r2SCAN predicts that the barium nickel titanium sulfide BaNiTiS₃ in Cmcm has a Curie point T_c of 31 K, a spin-wave stiffness of 614 meV Å² and a magnetic exchange stiffness (A_ex) of 0.20 pJ/m.